Calculations on Lu2O3 in R-3c with r²SCAN yield a magnitude of C<sub>Q</sub>(O) of 0.504 MHz and a highest-frequency O NQR line of 0.151 MHz.